{"formula": "clean Cu(111) surface", "case": "reaction [C6H6N]* + Ta(NtBu)(NMe2)3 → NMe2* + [C6H6N]Ta(NtBu)(NMe2)2 (Ta(NtBu)(NMe2)3 = (tert-butylimido)tris(dimethylamido)tantalum) at a full inhibitor layer of aniline (bound by aniline → C6H6N* + ½ H2; 5.4 per nm²), supercell area of 1.48 nm²", "xc": "r2SCAN+rVV10", "remark": "not checked against measurements; a surface atom is drawn up, over an unknown barrier", "reaction energy (from the separated reactants to the adsorbed products) [eV]": 0.94, "reaction energy (from the separated reactants to the separated products) [eV]": 2.22}
{"formula": "amorphous HfO2 with 6.7 OH per nm²", "case": "reaction O-H* + LaCp3 → O-La(C5H5)2* + CpH (LaCp3 = tris(cyclopentadienyl)lanthanum) at a full inhibitor layer of aniline (bound by aniline + OH* → C6H6N* + H2O; 4.2 per nm²), less one molecule per cell,, 1.19 nm² cell, gas at 10 Pa", "xc": "transition-state theory on HSE06-D3(BJ)//r2SCAN+rVV10", "remark": "not checked against measurements; a surface atom is drawn up, over an unknown barrier; an unconfirmed saddle; one patch of a glass that a learned potential made; with estimated vibrations", "log10 of the net rate per site in s⁻¹, ignoring competing reactions (150 °C)": -14.9, "log10 of the net rate per site in s⁻¹, ignoring competing reactions (250 °C)": -12.4, "log10 of the net rate per site in s⁻¹, ignoring competing reactions (350 °C)": -10.8}
{"formula": "bare W(110)", "case": "reaction [C6H5N]H* + SiH3(NiPr2) → [C6H5N]SiH3* + HNiPr2 (SiH3(NiPr2) = (diisopropylamino)silane) at a full inhibitor layer of aniline (bound by aniline → C6H6N* + ½ H2; 2.7 per nm²), 1.48 nm² cell", "xc": "r2SCAN+rVV10", "remark": "an unconfirmed saddle; other bonds change too", "Bader charge of the reacting H atom at the transition state [e]": 0.44, "Bader charge of the reacting Si atom at the transition state [e]": 1.67}
{"formula": "clean Ru(0001) surface", "case": "reaction Mn(EtCp)2 → Mn(EtCp)* + EtCp* (Mn(EtCp)2 = bis(ethylcyclopentadienyl)manganese), supercell area of 1.01 nm²", "xc": "rev-vdW-DF2//r2SCAN+rVV10", "remark": "r2SCAN+rVV10 missed its lab check on barriers; crowded by its periodic images; from a constrained structure, not a true saddle; the adsorbed molecule has a nearly broken bond", "activation barrier (from the adsorbed state) [eV]": 0.56}
{"formula": "α-cristobalite SiO2(101) slab terminated by single silanols at a coverage of 4.9 nm⁻²", "case": "reaction O-H* + Hf(MeCp)2Me(OMe) → O-Hf(MeCp)2Me* + MeOH (Hf(MeCp)2Me(OMe) = methoxo(methyl)bis(methylcyclopentadienyl)hafnium), at a gas pressure of 10 Pa, in a 1.63 nm² simulation cell", "xc": "transition-state theory on HSE06-D3(BJ)//r2SCAN+rVV10", "remark": "r2SCAN+rVV10 missed its lab check on sticking probabilities", "log10 of the net rate per site in s⁻¹, ignoring competing reactions (150 °C)": 4.0, "log10 of the net rate per site in s⁻¹, ignoring competing reactions (250 °C)": 2.9, "log10 of the net rate per site in s⁻¹, ignoring competing reactions (350 °C)": 1.7, "log10 of the net rate per site in s⁻¹, ignoring competing reactions (450 °C)": 0.8}
{"formula": "disordered RuO2/Ru(0001) with 3.8 OH nm⁻², a stand-in for ruthenium's native oxide", "case": "H2O adsorbed on a full inhibitor layer of butanethiol (bound by BuSH + OH* → C4H9S* + H2O; 3.8 per nm²), supercell area of 1.57 nm²", "xc": "RPBE//r2SCAN+rVV10", "remark": "r2SCAN+rVV10 missed its lab check on layers' densities and losses; its electronic state is in doubt; one patch of a glass that a learned potential made", "molecular adsorption energy (negative if bound) [eV]": 0.09}
{"formula": "OH-terminated amorphous Al2O3 (7.2 OH nm⁻²)", "case": "reaction O-H* + GaCl3 → O-GaCl2* + HCl at a full inhibitor layer of aniline (bound by aniline + OH* → C6H6N* + H2O; 4.5 per nm²), supercell area of 1.11 nm²", "xc": "HSE06-D3(BJ)//r2SCAN+rVV10", "remark": "not checked against measurements; one patch of a glass that a learned potential made; the slab has a lower form; the top may be a constrained point on the way into the layer", "transition-state energy (relative to the separated reactants) [eV]": 0.87, "shift of the transition-state energy by the inhibitor (inhibited less uninhibited surface, each at its best site) [eV]": 1.86}
{"formula": "clean (100)-oriented TiN surface", "case": "reaction [C4H9S]* + Ru(EtCp)(NC4H4) → EtCp* + [C4H9S]Ru(NC4H4) (Ru(EtCp)(NC4H4) = (ethylcyclopentadienyl)(pyrrolyl)ruthenium) at a full inhibitor layer of butanethiol (bound by BuSH → C4H9S* + ½ H2; 5.6 per nm²), at a gas pressure of 10 Pa, in a 1.78 nm² simulation cell", "xc": "transition-state theory on rev-vdW-DF2//r2SCAN+rVV10", "remark": "not checked against measurements; from a constrained structure, not a true saddle; its electronic state is in doubt; the reference layer relaxed to a lower form; with estimated vibrations", "log10 of the rate constant of the reaction from the adsorbed state in s⁻¹ (250 °C)": -70.4}
{"formula": "amorphous MoO3, OH coverage 4.1 nm⁻² (native MoOx model)", "case": "reaction O-H* + HfCl4 → O-HfCl3* + HCl at a full inhibitor layer of pyridine (bound by pyridine → C5H4N* + H*; 2.0 per nm²), supercell area of 1.46 nm²", "xc": "rev-vdW-DF2//r2SCAN+rVV10", "remark": "not checked against measurements; from a constrained structure, not a true saddle; its electronic state is in doubt; one patch of a glass that a learned potential made", "transition-state energy (relative to the separated reactants) [eV]": -1.06, "activation barrier (from the adsorbed state) [eV]": 0.77, "shift of the transition-state energy by the inhibitor (inhibited less uninhibited surface, each at its best site) [eV]": -0.57}
{"formula": "amorphous Si3N4 with 4.3 NH2 and 4.3 NH per nm²", "case": "reaction [C8H17O3P]H* + Ru(EtCp)2 → [C8H17O3P]Ru(EtCp)* + EtCpH (Ru(EtCp)2 = bis(ethylcyclopentadienyl)ruthenium) at a full inhibitor layer of octylphosphonic acid (bound by OctPO3H2 + NH2* → PC8H18O3* + NH3; 4.3 per nm²), 1.16 nm² cell, gas at 10 Pa", "xc": "transition-state theory on r2SCAN+rVV10", "remark": "not checked against measurements; from a constrained structure, not a true saddle; its edge-sharing tetrahedra may be unusually reactive; one patch of a glass that a learned potential made; the final products' energy is unknown; the slab has a lower form; with estimated vibrations", "log10 of the net rate per site in s⁻¹, ignoring competing reactions (150 °C)": -84.3, "log10 of the net rate per site in s⁻¹, ignoring competing reactions (250 °C)": -68.4, "log10 of the net rate per site in s⁻¹, ignoring competing reactions (350 °C)": -57.7}
{"formula": "Si0.5Ge0.5(100)-(2×1):H (1 H per dimer atom)", "case": "reaction Ge-H* + HfCp(NMe2)3 → Ge-Hf(C5H5)(NMe2)2* + HNMe2 (HfCp(NMe2)3 = (cyclopentadienyl)tris(dimethylamido)hafnium), supercell area of 1.22 nm²", "xc": "ωB97M-V//r2SCAN+rVV10", "remark": "not checked against measurements; one random arrangement of the alloy", "reaction energy (from the separated reactants to the adsorbed products) [eV]": -1.19, "reaction energy (from the separated reactants to the separated products) [eV]": -0.63, "desorption energy of the gaseous product [eV]": 0.57}
{"formula": "O-precovered Mo(110) (θ = 0.5 ML, threefold hollows, 2×1 structure)", "case": "reaction Hf(NMe2)4 → C8H23HfN4* + H* (by C-H scission, on the surface's metal atoms; Hf(NMe2)4 = tetrakis(dimethylamido)hafnium) at a full inhibitor layer of aniline (bound by aniline → C6H6N* + ½ H2; 3.9 per nm²), at a gas pressure of 10 Pa, in a 1.82 nm² simulation cell", "xc": "transition-state theory on r2SCAN+rVV10", "remark": "not checked against measurements; a product has no bond to the surface, and might desorb; assumes that the H is carried off; the inhibitors move aside, over an unknown barrier; with estimated vibrations", "log10 of the net rate per site in s⁻¹, ignoring competing reactions (150 °C)": -16.7, "log10 of the net rate per site in s⁻¹, ignoring competing reactions (250 °C)": -14.9, "log10 of the net rate per site in s⁻¹, ignoring competing reactions (350 °C)": -13.7}